First-principles data

With r²SCAN, we obtain for MnAu (space group P4/mmm) an energy of the cheapest swap of two unlike atoms of 1.28 eV.